Relaxed structures from a DFT study of these cases:
- atomic N on the Al/Rh-terminated RhAl(110) surface; 1.3 N atoms/nm²
- subsurface interstitial N under the Al/Rh-terminated RhAl(110) surface; 1.3 N atoms/nm²
- inward diffusion of N at the Al/Rh-terminated RhAl(110) surface; 1.3 N atoms/nm²
- outward diffusion of N at the Al/Rh-terminated RhAl(110) surface; 1.3 N atoms/nm²
- the transition state for diffusion of N into the Al/Rh-terminated RhAl(110) surface; 1.3 N atoms/nm²

They can include metastable forms, forms that only their symmetry keeps from distorting, and reference structures, such as a clean host or a free molecule. Many lattices were held, and may come from another functional. Learned potentials proposed many of the starting structures, and made any amorphous part.

A slab (36 Al, 1 N and 36 Rh atoms), relaxed in rev-vdW-DF2 with the first 24 atoms held:
73
Lattice="8.9631 0 0 -2.9877 8.4505 0 0 0 24.1" pbc="T T F"
Rh 4.482 0 5.5
Al 1.992 0.704 5.5
Rh -0.498 1.408 5.5
Al 5.975 2.113 5.5
Rh 3.486 2.817 5.5
Al 0.996 3.521 5.5
Rh -1.494 4.225 5.5
Al 4.979 4.929 5.5
Rh 2.49 5.634 5.5
Al 0 6.338 5.5
Rh -2.49 7.042 5.5
Al 3.984 7.746 5.5
Al 0 0 7.613
Rh 6.473 0.704 7.613
Al 3.984 1.408 7.613
Rh 1.494 2.113 7.613
Al -0.996 2.817 7.613
Rh 5.477 3.521 7.613
Al 2.988 4.225 7.613
Rh 0.498 4.929 7.613
Al -1.992 5.634 7.613
Rh 4.482 6.338 7.613
Al 1.992 7.042 7.613
Rh -0.498 7.746 7.613
Rh 4.485 0.002 9.724
Al 1.993 0.705 9.711
Rh -0.499 1.409 9.719
Al 5.975 2.113 9.712
Rh 3.486 2.817 9.72
Al 0.996 3.52 9.712
Rh -1.493 4.225 9.719
Al 4.979 4.929 9.711
Rh 2.486 5.631 9.724
Al 0 6.338 9.712
Rh -2.49 7.042 9.717
Al 3.984 7.746 9.712
Al 0.003 0.001 11.837
Rh 6.48 0.707 11.825
Al 3.981 1.417 11.848
Rh 1.488 2.11 11.815
Al -0.996 2.817 11.841
Rh 5.484 3.523 11.815
Al 2.991 4.217 11.848
Rh 0.492 4.926 11.825
Al 6.969 5.633 11.837
Rh 4.48 6.337 11.813
Al 1.992 7.042 11.844
Rh -0.496 7.747 11.813
Rh -0.478 1.416 13.914
Rh 3.486 2.817 13.888
Rh 7.45 4.218 13.914
Rh 2.494 5.636 13.909
Al -0.001 6.335 13.949
Rh -2.489 7.042 13.892
Al 3.985 7.749 13.949
Rh 1.49 8.449 13.909
Al 2 0.7 13.969
Al 5.972 2.103 13.966
Al 0.999 3.531 13.966
Al 4.972 4.934 13.969
Rh 6.502 0.693 15.95
Rh 1.522 2.132 15.944
Rh 5.45 3.502 15.945
Rh 0.469 4.942 15.95
Rh 4.503 6.375 15.954
Rh -0.518 7.709 15.954
Al 0.025 0.036 16.145
Al -0.996 2.817 16.126
Al 6.947 5.598 16.145
Al 1.992 7.042 16.159
Al 4.056 1.185 16.259
Al 2.917 4.449 16.258
N 3.485 2.817 16.841

A slab (36 Al, 1 N and 36 Rh atoms), relaxed in rev-vdW-DF2 with the first 24 atoms held:
73
Lattice="8.9631 0 0 -2.9877 8.4505 0 0 0 24.1" pbc="T T F"
Rh 4.482 0 5.5
Al 1.992 0.704 5.5
Rh -0.498 1.408 5.5
Al 5.975 2.113 5.5
Rh 3.486 2.817 5.5
Al 0.996 3.521 5.5
Rh -1.494 4.225 5.5
Al 4.979 4.929 5.5
Rh 2.49 5.634 5.5
Al 0 6.338 5.5
Rh -2.49 7.042 5.5
Al 3.984 7.746 5.5
Al 0 0 7.613
Rh 6.473 0.704 7.613
Al 3.984 1.408 7.613
Rh 1.494 2.113 7.613
Al -0.996 2.817 7.613
Rh 5.477 3.521 7.613
Al 2.988 4.225 7.613
Rh 0.498 4.929 7.613
Al -1.992 5.634 7.613
Rh 4.482 6.338 7.613
Al 1.992 7.042 7.613
Rh -0.498 7.746 7.613
Al 1.991 0.703 9.706
Rh 8.466 1.403 9.732
Al 5.997 2.117 9.695
Rh 3.477 2.827 9.713
Al 0.984 3.522 9.721
Rh 7.461 4.225 9.725
Al 4.976 4.934 9.716
Rh 2.482 5.631 9.725
Al -0.008 6.33 9.721
Rh 6.468 7.042 9.734
Al 3.986 7.742 9.717
Rh 1.493 8.436 9.713
Al 4.137 1.463 11.675
Rh 6.468 0.688 11.839
Rh 1.436 2.151 11.841
Rh 5.466 3.532 11.837
Rh 0.468 4.918 11.843
Rh 4.462 6.328 11.839
Rh -0.513 7.678 11.844
Al 7.943 2.814 11.863
Al 2.968 4.245 11.851
Al 6.955 5.628 11.865
Al 1.992 7.014 11.852
Al 5.948 8.432 11.883
N 2.916 1.032 12.957
Rh 8.385 1.398 13.94
Rh 7.408 4.205 13.934
Rh 2.443 5.618 13.949
Rh 6.406 6.996 13.945
Al 5.919 2.099 14.004
Rh 3.398 2.858 13.957
Al 4.919 4.909 14.012
Al 3.937 7.722 14.021
Rh 1.458 8.365 13.959
Al 0.909 3.514 14.057
Al -0.069 6.29 14.06
Al 1.738 0.613 14.284
Rh 6.382 0.683 16.005
Rh 5.392 3.483 15.996
Rh 0.422 4.899 16.046
Rh 4.42 6.314 16.022
Rh 1.401 2.124 16.103
Rh -0.563 7.679 16.106
Al 7.869 2.797 16.231
Al 2.92 4.213 16.232
Al 6.893 5.575 16.229
Al 1.934 7.006 16.231
Al 3.892 1.378 16.304
Al 5.865 8.426 16.3

A slab (36 Al, 1 N and 36 Rh atoms), relaxed in rev-vdW-DF2 with the first 24 atoms held:
73
Lattice="8.9631 0 0 -2.9877 8.4505 0 0 0 24.1" pbc="T T F"
Rh 4.482 0 5.5
Al 1.992 0.704 5.5
Rh -0.498 1.408 5.5
Al 5.975 2.113 5.5
Rh 3.486 2.817 5.5
Al 0.996 3.521 5.5
Rh -1.494 4.225 5.5
Al 4.979 4.929 5.5
Rh 2.49 5.634 5.5
Al 0 6.338 5.5
Rh -2.49 7.042 5.5
Al 3.984 7.746 5.5
Al 0 0 7.613
Rh 6.473 0.704 7.613
Al 3.984 1.408 7.613
Rh 1.494 2.113 7.613
Al -0.996 2.817 7.613
Rh 5.477 3.521 7.613
Al 2.988 4.225 7.613
Rh 0.498 4.929 7.613
Al -1.992 5.634 7.613
Rh 4.482 6.338 7.613
Al 1.992 7.042 7.613
Rh -0.498 7.746 7.613
Rh 4.476 0.016 9.716
Al 1.982 0.699 9.719
Rh -0.498 1.408 9.731
Al 5.986 2.118 9.719
Rh 3.491 2.801 9.716
Al 0.996 3.499 9.715
Rh -1.489 4.225 9.729
Al 4.997 4.912 9.715
Rh 2.489 5.633 9.677
Al -0.018 6.356 9.715
Rh 6.468 7.042 9.73
Al 3.983 7.768 9.716
Rh 5.508 3.512 11.849
Rh 0.455 4.917 11.848
Rh -0.527 7.756 11.849
Rh 6.492 0.732 11.85
Al 3.984 1.409 11.88
Rh 1.476 2.085 11.85
Al -0.978 2.823 11.87
Al 3.089 3.938 11.874
Al -1.991 5.634 11.87
N 2.49 5.634 11.87
Rh 4.526 6.35 11.851
Al 1.892 7.329 11.874
Al 5.959 8.444 11.871
Rh -0.497 1.409 13.943
Rh -1.493 4.225 13.94
Rh -2.488 7.043 13.941
Rh 4.478 0.019 13.982
Al 1.98 0.698 14.033
Al 5.989 2.12 14.033
Rh 3.491 2.798 13.982
Al 0.995 3.498 14.037
Al 5.001 4.911 14.036
Rh 2.492 5.634 13.999
Al -0.019 6.357 14.036
Al 3.986 7.77 14.038
Rh 6.477 0.712 16.03
Rh 1.493 2.106 16.029
Rh 5.479 3.516 16.029
Rh 0.491 4.929 16.018
Rh 4.491 6.339 16.018
Rh -0.497 7.751 16.029
Al -0.993 2.828 16.215
Al 2.988 4.221 16.227
Al -1.99 5.633 16.219
Al 1.994 7.046 16.227
Al 5.976 8.441 16.215
Al 3.985 1.409 16.266

A slab (36 Al, 1 N and 36 Rh atoms), relaxed in rev-vdW-DF2 with the first 24 atoms held:
73
Lattice="8.9631 0 0 -2.9877 8.4505 0 0 0 24.1" pbc="T T F"
Rh 4.482 0 5.5
Al 1.992 0.704 5.5
Rh -0.498 1.408 5.5
Al 5.975 2.113 5.5
Rh 3.486 2.817 5.5
Al 0.996 3.521 5.5
Rh -1.494 4.225 5.5
Al 4.979 4.929 5.5
Rh 2.49 5.634 5.5
Al 0 6.338 5.5
Rh -2.49 7.042 5.5
Al 3.984 7.746 5.5
Al 0 0 7.613
Rh 6.473 0.704 7.613
Al 3.984 1.408 7.613
Rh 1.494 2.113 7.613
Al -0.996 2.817 7.613
Rh 5.477 3.521 7.613
Al 2.988 4.225 7.613
Rh 0.498 4.929 7.613
Al -1.992 5.634 7.613
Rh 4.482 6.338 7.613
Al 1.992 7.042 7.613
Rh -0.498 7.746 7.613
Al 1.987 0.703 9.739
Rh -0.498 1.409 9.709
Al 5.98 2.114 9.74
Rh 3.482 2.822 9.719
Al 0.989 3.518 9.715
Rh 7.468 4.222 9.709
Al 4.984 4.931 9.714
Rh 2.49 5.634 9.712
Al -0.004 6.336 9.714
Rh -2.489 7.045 9.71
Al 3.991 7.75 9.715
Rh 1.498 8.446 9.719
Rh 6.494 0.661 11.843
Al 3.982 1.408 11.754
Rh 1.476 2.154 11.844
Rh 5.456 3.56 11.838
Al 2.974 4.265 11.83
Rh 0.474 4.916 11.816
Al -1.991 5.635 11.844
Rh 4.506 6.351 11.817
Al 2.005 7.002 11.83
Rh -0.476 7.711 11.839
Al 0.035 0.016 11.851
Al 7.932 2.801 11.852
N 4.008 1.418 13.62
Rh -0.496 1.409 13.922
Rh 7.428 4.2 13.916
Rh 2.491 5.634 13.922
Rh -2.446 7.07 13.916
Al 2.097 0.756 13.999
Al 5.889 2.067 14.005
Rh 3.361 3.175 14.045
Al 0.923 3.549 14.006
Al 5.01 5.014 14.005
Al -0.028 6.255 14.005
Al 4.058 7.72 14.006
Rh 1.617 8.092 14.044
Rh 6.476 0.688 16.005
Rh 1.495 2.128 16.002
Rh 5.463 3.53 16
Rh 0.456 4.907 16.027
Rh 4.526 6.362 16.028
Rh -0.481 7.743 15.997
Al 0.032 0.022 16.168
Al 7.938 2.796 16.168
Al -1.99 5.637 16.182
Al 3.986 1.411 16.282
Al 2.967 4.3 16.277
Al 2.014 6.969 16.275

A slab (36 Al, 1 N and 36 Rh atoms), relaxed in rev-vdW-DF2 with the first 24 atoms held:
73
Lattice="8.9631 0 0 -2.9877 8.4505 0 0 0 24.1" pbc="T T F"
Rh 4.482 0 5.5
Al 1.992 0.704 5.5
Rh -0.498 1.408 5.5
Al 5.975 2.113 5.5
Rh 3.486 2.817 5.5
Al 0.996 3.521 5.5
Rh -1.494 4.225 5.5
Al 4.979 4.929 5.5
Rh 2.49 5.634 5.5
Al 0 6.338 5.5
Rh -2.49 7.042 5.5
Al 3.984 7.746 5.5
Al 0 0 7.613
Rh 6.473 0.704 7.613
Al 3.984 1.408 7.613
Rh 1.494 2.113 7.613
Al -0.996 2.817 7.613
Rh 5.477 3.521 7.613
Al 2.988 4.225 7.613
Rh 0.498 4.929 7.613
Al -1.992 5.634 7.613
Rh 4.482 6.338 7.613
Al 1.992 7.042 7.613
Rh -0.498 7.746 7.613
Rh 4.477 0.002 9.722
Al 1.991 0.705 9.718
Rh -0.495 1.41 9.723
Al 5.978 2.115 9.707
Rh 3.482 2.815 9.723
Al 0.996 3.52 9.715
Rh -1.491 4.226 9.723
Al 4.983 4.93 9.707
Rh 2.491 5.633 9.717
Al -0.002 6.339 9.714
Rh -2.487 7.044 9.721
Al 3.986 7.748 9.708
Al 0.006 0.004 11.845
Rh 6.483 0.709 11.815
Al 3.985 1.414 11.842
Rh 1.495 2.116 11.837
Al -0.99 2.82 11.849
Rh 5.485 3.524 11.813
Al 2.996 4.225 11.837
Rh 0.505 4.93 11.819
Al -1.986 5.636 11.848
Rh 4.49 6.342 11.811
Al 1.982 7.041 11.824
Rh -0.5 7.749 11.834
Rh 4.502 0.009 13.897
Rh -0.462 1.453 13.935
Rh 3.509 2.832 13.905
Rh -1.469 4.236 13.908
Rh 2.508 5.639 13.892
Rh -2.435 7.035 13.932
Al 3.89 7.712 13.874
Al 2.036 0.724 14.018
Al 5.978 2.143 13.96
Al 1.017 3.534 13.982
Al 5.001 4.913 13.958
Al 0.025 6.342 13.978
N 5.128 8.156 15.209
Rh 6.481 0.816 15.986
Rh 1.578 2.173 15.997
Rh 5.521 3.54 15.995
Rh 0.557 4.95 15.972
Rh 4.569 6.26 15.982
Rh -0.4 7.754 15.994
Al 4.027 1.427 16.188
Al -0.929 2.875 16.249
Al 3.035 4.264 16.21
Al 2.045 7.042 16.15
Al -1.899 5.633 16.25
Al 0.308 0.112 16.603

A slab (36 Al, 1 N and 36 Rh atoms), relaxed in rev-vdW-DF2 with the first 24 atoms held:
73
Lattice="8.9631 0 0 -2.9877 8.4505 0 0 0 24.1" pbc="T T F"
Rh 4.482 0 5.5
Al 1.992 0.704 5.5
Rh -0.498 1.408 5.5
Al 5.975 2.113 5.5
Rh 3.486 2.817 5.5
Al 0.996 3.521 5.5
Rh -1.494 4.225 5.5
Al 4.979 4.929 5.5
Rh 2.49 5.634 5.5
Al 0 6.338 5.5
Rh -2.49 7.042 5.5
Al 3.984 7.746 5.5
Al 0 0 7.613
Rh 6.473 0.704 7.613
Al 3.984 1.408 7.613
Rh 1.494 2.113 7.613
Al -0.996 2.817 7.613
Rh 5.477 3.521 7.613
Al 2.988 4.225 7.613
Rh 0.498 4.929 7.613
Al -1.992 5.634 7.613
Rh 4.482 6.338 7.613
Al 1.992 7.042 7.613
Rh -0.498 7.746 7.613
Rh 4.481 0 9.726
Al 1.994 0.705 9.711
Rh -0.497 1.408 9.72
Al 5.974 2.112 9.712
Rh 3.486 2.817 9.724
Al 0.998 3.522 9.709
Rh 7.469 4.224 9.715
Al 4.979 4.928 9.71
Rh 2.492 5.635 9.723
Al 0.002 6.338 9.71
Rh -2.488 7.043 9.72
Al 3.982 7.747 9.712
Al 8.961 0 11.837
Rh 6.469 0.704 11.827
Rh 1.499 2.115 11.817
Al -0.996 2.819 11.832
Rh 5.473 3.517 11.821
Rh 0.502 4.931 11.81
Al -1.99 5.63 11.829
Rh 4.482 6.338 11.818
Rh -0.496 7.747 11.821
Al 3.982 1.409 11.858
Al 2.989 4.215 11.855
Al 1.986 7.05 11.856
Al 1.982 0.703 13.94
Rh -0.482 1.428 13.89
Rh -1.483 4.23 13.885
Al 4.977 4.929 13.943
Rh 2.481 5.63 13.902
Rh -2.472 7.031 13.899
Al 3.978 7.738 13.946
Rh 4.45 0.005 13.955
Al 5.976 2.12 13.968
Rh 3.468 2.797 13.958
Al 0.997 3.528 13.966
Al 0.006 6.332 13.965
Rh 6.508 0.689 15.937
Rh 5.517 3.582 15.948
Rh 4.463 6.314 15.947
Rh 1.429 2.018 16.042
Rh 0.491 4.929 15.965
Rh -0.601 7.784 16.042
Al 2.988 4.219 16.145
Al 2.001 7.045 16.142
Al 5.868 8.384 16.106
Al 7.944 2.814 16.153
Al 6.96 5.642 16.175
Al 4.266 1.53 16.366
N 2.696 0.957 17.124

A slab (36 Al, 1 N and 36 Rh atoms), relaxed in rev-vdW-DF2 with the first 24 atoms held:
73
Lattice="8.9631 0 0 -2.9877 8.4505 0 0 0 24.1" pbc="T T F"
Rh 4.482 0 5.5
Al 1.992 0.704 5.5
Rh -0.498 1.408 5.5
Al 5.975 2.113 5.5
Rh 3.486 2.817 5.5
Al 0.996 3.521 5.5
Rh -1.494 4.225 5.5
Al 4.979 4.929 5.5
Rh 2.49 5.634 5.5
Al 0 6.338 5.5
Rh -2.49 7.042 5.5
Al 3.984 7.746 5.5
Al 0 0 7.613
Rh 6.473 0.704 7.613
Al 3.984 1.408 7.613
Rh 1.494 2.113 7.613
Al -0.996 2.817 7.613
Rh 5.477 3.521 7.613
Al 2.988 4.225 7.613
Rh 0.498 4.929 7.613
Al -1.992 5.634 7.613
Rh 4.482 6.338 7.613
Al 1.992 7.042 7.613
Rh -0.498 7.746 7.613
Al 1.986 0.722 9.749
Rh 8.456 1.387 9.719
Al 5.988 2.081 9.664
Rh 3.49 2.817 9.735
Al 1.013 3.5 9.745
Rh -1.419 4.249 9.651
Al 4.975 4.964 9.662
Rh 2.476 5.623 9.745
Al 0.003 6.345 9.733
Rh 6.464 7.06 9.726
Al 3.956 7.735 9.737
Rh 1.472 8.448 9.747
Rh 5.697 3.603 11.549
Rh 6.408 0.71 11.83
Al -0.972 2.79 11.834
Al -1.974 5.673 11.822
Rh 4.439 6.288 11.832
Al 3.944 1.461 11.933
Rh 1.443 2.078 11.916
Al 2.986 4.148 11.933
Rh 0.484 4.912 11.859
Al 1.957 7.029 11.905
Rh -0.535 7.752 11.864
Al 5.91 8.424 11.875
N 4.371 3.122 12.977
Rh 8.292 1.361 13.936
Rh 7.343 4.196 13.884
Rh 6.331 6.96 13.928
Al 5.788 2.114 13.998
Al 4.828 4.805 13.991
Rh 2.362 5.556 13.977
Al -0.119 6.297 14.01
Al 3.832 7.688 13.982
Rh 1.343 8.428 13.983
Al 1.773 0.592 14.084
Al 0.778 3.473 14.078
Rh 3.045 2.65 14.398
Rh 6.299 0.658 15.995
Rh 0.336 4.898 16.044
Rh 4.311 6.249 15.992
Rh -0.658 7.651 16.043
Rh 5.283 3.462 16.065
Rh 1.148 1.996 16.2
Al 7.732 2.808 16.172
Al 6.801 5.545 16.173
Al 1.847 6.989 16.22
Al 5.775 8.33 16.162
Al 3.801 1.288 16.366
Al 2.77 4.189 16.372

A slab (36 Al, 1 N and 36 Rh atoms), relaxed in rev-vdW-DF2 with the first 24 atoms held:
73
Lattice="8.9631 0 0 -2.9877 8.4505 0 0 0 24.1" pbc="T T F"
Rh 4.482 0 5.5
Al 1.992 0.704 5.5
Rh -0.498 1.408 5.5
Al 5.975 2.113 5.5
Rh 3.486 2.817 5.5
Al 0.996 3.521 5.5
Rh -1.494 4.225 5.5
Al 4.979 4.929 5.5
Rh 2.49 5.634 5.5
Al 0 6.338 5.5
Rh -2.49 7.042 5.5
Al 3.984 7.746 5.5
Al 0 0 7.613
Rh 6.473 0.704 7.613
Al 3.984 1.408 7.613
Rh 1.494 2.113 7.613
Al -0.996 2.817 7.613
Rh 5.477 3.521 7.613
Al 2.988 4.225 7.613
Rh 0.498 4.929 7.613
Al -1.992 5.634 7.613
Rh 4.482 6.338 7.613
Al 1.992 7.042 7.613
Rh -0.498 7.746 7.613
Al 1.994 0.704 9.717
Rh -0.493 1.408 9.72
Al 5.975 2.114 9.711
Rh 3.482 2.815 9.722
Al 0.996 3.521 9.717
Rh -1.49 4.226 9.722
Al 4.98 4.927 9.711
Rh 2.485 5.635 9.719
Al -0.001 6.337 9.717
Rh -2.49 7.044 9.719
Al 3.984 7.746 9.7
Rh 1.495 8.448 9.719
Al 0.009 0.004 11.846
Rh 6.48 0.69 11.817
Al 3.99 1.385 11.834
Rh 1.496 2.111 11.831
Al -0.982 2.795 11.834
Rh 5.478 3.521 11.773
Al 2.975 4.246 11.833
Rh 0.496 4.93 11.832
Al -1.997 5.655 11.835
Rh 4.476 6.351 11.817
Al 1.985 7.038 11.847
Rh -0.497 7.746 11.825
Rh -0.467 1.4 13.925
Rh 3.478 2.821 13.854
Rh -1.482 4.22 13.858
Rh 2.462 5.641 13.925
Rh -2.47 7.072 13.92
Rh 1.477 8.419 13.92
Al 2.021 0.723 13.998
Al 6.076 1.821 14.017
Al 0.997 3.52 14.002
Al 4.883 5.218 14.016
Al -0.025 6.318 13.998
Al 3.985 7.745 14.033
N 5.478 3.519 14.189
Rh 1.52 2.121 15.992
Rh 0.477 4.92 15.993
Rh -0.495 7.747 15.99
Rh 6.483 0.675 16.077
Rh 4.475 6.365 16.076
Al 0.024 0.016 16.224
Rh 5.481 3.521 16.19
Al 1.972 7.023 16.224
Al 3.986 1.374 16.256
Al -0.965 2.781 16.253
Al 2.961 4.258 16.254
Al -1.989 5.67 16.252
